Simulation summary

PBEsol on r²SCAN+rVV10 geometries predicts that a PbZr$_{0.5}$Ti$_{0.5}$O$_3$(001) thin-film capacitor (polar tetragonal P4mm phase) with O-terminated IrO$_2$(101) electrodes at zero bias (short circuit) (11 cation planes thick, ending in PbO, ordered alloy, rutile IrO2 strained to fit the film, single domain) (remark: not checked against measurements; the electrode is strained by up to 5.9%; an interface reacted) has an out-of-plane electric field in the film (negative if it opposes the polarization) of -2.0 MV/cm. HSE gives the complex formed by substitutional Ga and substitutional N in α-Ge (at the measured lattice, charge -1, spin 1/2, about C3v symmetry, nucleus: Ge with 4 Ge at 2.45 to 2.48 Å, 4.21 Å from the atom with the most spin, mean of 6 alike) (remark: the cell is far too small for this state; sensitive to the k-mesh) a net spin on the atom (in its Voronoi cell) of 0.017 electrons, a net s spin on the atom (in its PAW sphere) of 0.005 electrons and a net p spin on the atom (in its PAW sphere) of 0.004 electrons. PBEsol ΔSCF on r²SCAN+rVV10 geometries predicts that an O atom (in HO2; bonded to O, and to Si of the surface) of reacted O2 (turned into HO2 (with H from the slab, on Si)) on α-cristobalite SiO$_2$(101), 4.9 Si-H nm⁻² (coverage 0.61 per nm²) (remark: its lab check passed, but had no case like this; other products may be lower; less sure, as electrons probably drifted into a level that the hole pulls down) has a core-level O 1s binding energy (from the vacuum level of the adsorbate-free surface, calibrated to one measured line) of 539.01 eV and a core-level O 1s binding-energy shift (relative to the substrate's own line) of 1.31 eV. GGA-PBEsol predicts that germanium at the coincidence-lattice interface between Mo(110) and bcc Ta(110) (one solute atom per 0.63 nm², matched at 9:8 surface cells, rotated by 19.5°, Ta strained by 1.1% and 1.1%) (remark: not checked against measurements; an idealized interface, with no sites tried inside the Ta; an atom of the conductor has entered the other material) has a segregation energy from a substitutional site in bulk Mo (negative if bound) (most stable site) of -0.74 eV. ωB97M-V//ωB97X-D3(BJ) gives the gas-phase Zr(N(CH$_3$)$_2$)4·CH$_3$ complex preceding the abstraction that gives Zr(CH$_3$NCH$_2$)(N(CH$_3$)$_2$)3 and CH$_4$ (doublet) (remark: not checked against measurements) an enthalpy at 298 K relative to the separated reactants of -9.3 kJ/mol. HSE06 on r²SCAN geometries gives a Zn atom (neighbours O at 1.88, 1.88 and 1.90 Å; nearest metal Zn at 2.80 Å; 1.69 Å from the defect) at an O vacancy with one H 4.0 Å away (charge 0; as H on metal; the missing O was bonded to 1 Ga and 3 Zn; the metals nearest to the vacant site are Zn at 1.6 Å, Zn at 1.7 Å, Zn at 1.8 Å, Zn at 3.5 Å and Zn at 3.5 Å) in amorphous mixed oxide of indium, gallium and zinc in the atomic proportions 1:3:6 (remark: a learned potential made the glass; this form is never the stable one in HSE06) a net s spin on the atom (in its PAW sphere) of -0.001 electrons, a net p spin on the atom (in its PAW sphere) of 0.008 electrons and a net d spin on the atom (in its PAW sphere) of 0.012 electrons. a mean-field microkinetic model on rev-vdW-DF2 (worse than guessing on published processes) predicts that thermal ALD of Ru on Ru(10-11) from Ru(acac)3, then O2, then H2 (doses: 10 Pa for 2 s then 100 Pa for 10 s then 100 Pa for 10 s, with 5 s purges, acac: acetylacetonate) (remark: this model missed its lab check; the precursor already loosens a ligand as it lands; the model has no sink for the precursor's carbon, so any that stays limits growth; saturation is unsure, as dense layers rebuild the surface; no growth of Ru; that may be false, as this functional puts deposition too far uphill) has a net Ru growth per cycle (100 °C) of 0.00 atoms/nm². HSE06-D3(BJ)//r²SCAN+rVV10 predicts that the reaction Hf* + 4 F* + 4 C2H6(g) → Hf vacancy + Hf(C2H5)4(g) + 4 HF(g) at a top Hf atom (originally bonded to 6 F; already out on the surface, 6.3 Å from its lattice site) on fluorinated m-HfO$_2$(-111) with 18.3 F/nm² (in a rebuilt form of the surface, 1.31 nm² cell) (remark: r2SCAN+rVV10 missed its lab check on which materials etch; the surface has many rebuilt forms, and lower ones may exist; the surface is metastable, as it has a lower form) has an overall reaction energy per atom removed of 12.14 eV. RPBE//rev-vdW-DF2 predicts that SiH$_2$CH$_3$* on N(CH$_3$)$_2$-precovered Si-terminated t-WSi$_2$(112) (4.0 N(CH$_3$)$_2$ per nm²) (1.24 nm² cell) (remark: the same calculation in rev-vdW-DF2 missed its lab check on clean surfaces; an adsorbed state may be short-lived) has a change in adsorption energy from the clean surface (positive if weaker) of 1.12 eV. rev-vdW-DF2 on r²SCAN+rVV10 geometries gives the reaction Si-O + H2S → Si-SH + H-O of one molecule with one Si-O bond in porous organosilicate glass (SiCOH) with two methyl groups to three Si (modelled as Si27C18O45H54) (at one 1.61 Å bond picked as typical, with the attacked Si bonded to 4 O, and the leaving O to 2 Si at an angle of 149° to the bond) (remark: the same calculation in r2SCAN+rVV10 missed its lab check on reaction energies; the glass is a bond-switching model) a reaction energy (from the free gas and the empty glass, negative if favourable) of 0.98 eV. r²SCAN+rVV10 gives the band of the bend of SiH bonded to three Si (4 modes per cell) beside the reacting site before the step SiH3Cl(g) → SiH3* + Cl* (at two bonded surface atoms (bare Si and bare Si)) on Si(110) covered with hydrogen except at the reacting site (1.3 nm² cell) a harmonic wavenumber (intensity-weighted mean) of 631 cm-1 and a harmonic wavenumber with D in place of H of 471 cm-1. r²SCAN gives an O atom (bonded to 3 In and 1 Zn; to 3 In without the defect; 3.89 Å from the defect) at interstitial H (charge -1; as a hydroxyl; nearest metals Ga at 2.3 Å, Ga at 2.4 Å, In at 2.8 Å, In at 2.8 Å and Zn at 2.9 Å) in amorphous mixed oxide of indium, gallium and zinc in the atomic proportions 1:1:2 (remark: such values missed their lab check; a learned potential made the glass; it may ionize in a larger cell; metals trap two of the electrons, and in HSE06 such forms are almost never as stable as charge +1; includes a lasting rearrangement of the glass; the sign means little, as η is near 1) a quadrupole coupling C_Q of ¹⁷O of -3.28 MHz and a field-gradient asymmetry η of 0.96. HISS gives interstitial P in zinc-blende InP (F-43m) (net spin 0 μB at charge +1 and 1 μB at charge 0) (remark: a lower electronic state was found; one vibration describes it poorly; from an extrapolated curve; such barriers missed their lab check, and real ones can be far lower) a classical capture barrier from the configuration-coordinate curves (electron capture at charge +1) of 0.18 eV and a Marcus capture barrier (electron capture at charge +1) of 0.03 eV. GGA-PBEsol gives rutile-type TiO$_2$ with 1 Bi and 1 Ta substituted on the Ti sublattice per 16-formula-unit cell (lowest arrangement found, stress-free, space group P1, the ideal rutile cell's axes a ≤ b) (remark: not checked against measurements; the rutile cell can't hold a distortion that may lower it) a lattice constant a of 4.646 Å, a lattice constant b of 4.647 Å, a lattice constant c of 2.995 Å, a volume per formula unit of 32.32 Å³ and a largest deviation of a cell angle from 90° of 0.6 degrees. HSE06 on r²SCAN geometries predicts that an O atom (neighbours Zn at 1.88 Å (which has 3 O), Zn at 1.99 Å (4 O), In at 2.22 Å (5 O), In at 2.39 Å (6 O); 2.98 Å from the defect) at an O vacancy (charge +2; the missing O was bonded to 1 Ga and 2 Zn; nearest metals Zn at 2.1 Å, Zn at 2.3 Å, Ga at 2.9 Å, Zn at 3.1 Å and Zn at 3.2 Å) in amorphous mixed oxide of indium, gallium and zinc in the atomic proportions 1:1:4 (remark: such values missed their lab check; a learned potential made the glass) has a quadrupole coupling C_Q of ¹⁷O of 1.69 MHz and a field-gradient asymmetry η of 0.73. r²SCAN predicts that an O atom (bonded to 4 In; 3.15 Å from the defect) at interstitial H (charge -1; as a hydroxyl; nearest metals Ga at 2.3 Å, In at 2.4 Å, In at 2.5 Å, In at 2.7 Å and In at 2.8 Å) in amorphous InGaO_x (In/Ga = 2/1) (remark: such values missed their lab check; a learned potential made the glass; it may ionize in a larger cell; metals trap two of the electrons, and in HSE06 such forms are almost never as stable as charge +1) has a quadrupole coupling C_Q of ¹⁷O of 1.62 MHz and a field-gradient asymmetry η of 0.61. r²SCAN+rVV10//rev-vdW-DF2 predicts that SiHCl$_3$* dissociation into SiHCl$_2$* and Cl* on Si-terminated CoSi$_2$(111) with 5.4 preadsorbed Co atoms per nm² (1.12 nm² cell) (remark: not checked against measurements; may include the slab's own magnetism; it may split as it lands) has a reaction energy (each species adsorbed separately) of -1.74 eV. RPBE on r²SCAN geometries predicts that Ni on Al's site in AuAl2 (Fm-3m) (rich limits set by the pure elements or spontaneous vacancies, ignoring other compounds) (remark: not checked against measurements) has a solution energy (Au-rich, Ni from bulk Ni) of 0.33 eV and a solution energy (Al-rich, Ni from bulk Ni) of 0.96 eV. r²SCAN on r²SCAN+rVV10 geometries predicts that a surface Si atom (bonded to 3 N, and to F of the adsorbate; 0.2 Å below the adsorbate-free surface's top heavy atom; Si-N 1.72 to 1.78 Å, Si-adsorbate F 1.56 Å) beside reacted SF6 (split into F2S (on N) and 4 × F (on Si)) on bare (0001) β-Si$_3$N$_4$ (coverage 0.67 per nm²) (remark: the surface is metastable, as it has a lower form; other products may be lower) has a Bader charge of Si (ground state) of 3.12 e and a Bader charge of Si (with the core hole, counting its charge) of 3.10 e. binary-encounter-Bethe (BEB) theory on G0W0 levels//ωB97X-D3(BJ) predicts that gaseous Co(PF3)2 (name: bis(trifluorophosphine)cobalt) (remark: not checked against measurements) has a total electron-impact ionization cross section at 50 eV of 13.7 Å², a total electron-impact ionization cross section at 70 eV of 15.9 Å², a total electron-impact ionization cross section at 100 eV of 16.8 Å², a total electron-impact ionization cross section at 200 eV of 15.5 Å², a total electron-impact ionization cross section at 500 eV of 10.4 Å² and a total electron-impact ionization cross section at 1000 eV of 6.66 Å². HSE gives a Zr atom occupying a Ba lattice site in rhombohedral TiBaO$_3$ (remark: not converged with the cell's size; less sure for a partly filled d or f shell; the host's gap is unsure) a transition level above valence band (+2/+1) of 3.50 eV and a transition level below conduction band (+2/+1) of 0.66 eV. r²SCAN (VASP) gives He interstitial at the (111) coherent twin boundary in Al (Fm-3m, No. 225) a Bader charge of He (on the lowest site in the fault) of -0.2 e, a shortest He-Al distance (on the lowest site in the fault) of 2.002 Å, a Bader charge of He (far from the fault) of -0.3 e, a shortest He-Al distance (far from the fault) of 2.156 Å and a relaxation volume (far from the fault) of 12.6 Å³. PBEsol on rescaled r²SCAN geometries gives C trapped at a vacancy of N in Ta5N6 (P63/mcm) (C next to 5 Ta and 1 N, including the vacancy's formation, C taken from diamond, removed N referred to the pure element) (remark: not checked against measurements; the real crystal is probably full of vacancies, unlike this ideal one) a solution energy (without zero-point energy) of 1.32 eV. a mean-field microkinetic model on rev-vdW-DF2 (worse than guessing on published processes) gives thermal ALD of TiN on N/Ti-terminated TiN(100) from Ti(C6H6)2, then NH3 (doses: 10 Pa for 2 s then 100 Pa for 10 s, with 5 s purges) (remark: this model missed its lab check; the model lacks some of a nitride's states, so a lack of growth may be false; growth from the precursor alone may be false; the model has no sink for the precursor's carbon, so any that stays limits growth; self-limited growth) a net N growth per cycle (400 °C) of 0.64 atoms/nm² and a net Ti growth per cycle (400 °C) of 0.64 atoms/nm². PBEsol (partly with r²SCAN force constants) + T-matrix and Boltzmann transport gives Co on In's site in ZnInGaO4 (R3m) (ordered model, charge +1, 1 unpaired electron, no free-carrier scattering, 1e20 defects/cm³) (remark: the same calculation in r2SCAN missed its lab check on dopants that give free carriers; the defect's scattering is probably a little low; leaves out scattering by the defect's spin or reorientation; the change in the bonds probably reaches beyond the atoms calculated; the real, disordered material conducts heat much less well; sensitive to a small gap between the defect's levels) a lattice thermal conductivity at 300 K (perpendicular to c) of 22.2 W/(m K) and a lattice thermal conductivity at 300 K (along c) of 15.3 W/(m K). r²SCAN ΔSCF on r²SCAN+rVV10 geometries predicts that a C atom (in C6H18N3Zr; bonded to 3 H and N; one of 6 alike) of the adsorbed product of the step O-H* + Zr(NMe2)4 → O-Zr(NMe2)3* + HNMe2 on hydroxylated anatase TiO$_2$ (001) facet with 4.7 singly coordinated OH groups per nm² (coverage 0.78 per nm²) (remark: its lab check passed, but had no case like this; the real surface's full reconstruction is left out; the product may have lower forms) has a core-level C 1s binding energy (from the vacuum level of the adsorbate-free surface, calibrated to one measured line) of 290.76 eV. RPBE//rev-vdW-DF2 gives Al(CH$_3$)$_3$ adsorbate on Al/Ni-terminated NiAl(110) with a preadsorbed dmap density of 1.2 nm⁻² (1.64 nm² cell, dmap: 1-dimethylamino-2-propoxide) (remark: the same calculation in rev-vdW-DF2 missed its lab check on clean surfaces; the layer rearranges into a lower form than its reference; the search may have missed a lower arrangement of the layer; the clean surface's cell may differ in width; it binds differently on the clean surface) a change in adsorption energy from the clean surface (positive if weaker) of -0.02 eV. rev-vdW-DF2 with HSE06 band edges predicts that a Be atom occupying an Al lattice site in Al$_3$GaP$_4$ (P-43m, No. 215) (an ordered alloy, with the pure elements as reservoirs) (remark: not checked against measurements) has a formation energy with Fermi level in mid gap of 0.84 eV and a most stable charge with Fermi level in mid gap of -1 e. ωB97X-D3(BJ) gives the transition state of the gas-phase protolysis SiH(N(CH3)2)(OCH3)2 + CH3OH → Si(N(CH3)2)(OCH3)3 + H2 (singlet path) a H-H distance (forming bond) of 1.12 Å and a H-H Mayer bond order (forming bond) of 0.39. rev-vdW-DF2 gives CH3OH adsorbed on Rh(111) precovered with 2.5 Me-amd per nm² (1.57 nm² cell, Me-amd: N,N'-dimethylacetamidinate) a net Bader charge on the adsorbate of -0.09 e, a work function change on adsorption of 0.16 eV and a highest harmonic wavenumber of the adsorbate of 3316 cm-1. DD-PBE0 + transition-state theory with r²SCAN prefactors predicts that a-In-Sb-O (In:Sb = 5:1) containing an H_i defect (mean over sites) (remark: a learned potential made the glass; not checked against measurements) has a log10 of the lowest-barrier hop's rate per second (charge +1, the proton moves to another O, at 100 °C) of 4.8, a log10 of the lowest-barrier hop's rate per second (charge +1, the proton moves to another O, at 250 °C) of 7.1 and a log10 of the lowest-barrier hop's rate per second (charge +1, the proton moves to another O, at 400 °C) of 8.4. r²SCAN+rVV10 on rev-vdW-DF2 geometries predicts that an ordered monolayer of the thiol C8H18S (R-SH → RS* + H*, R = octyl, H* on a surface anion) on bare tetragonal SrTiO3(001), TiO2-ended (4.95 molecules per nm², 3 per cell) (remark: not checked against measurements; protons moved, so the layer isn't quite the equation's product) has a reaction energy per molecule (from the uncoated surface and the gas, negative if favourable) of -1.78 eV.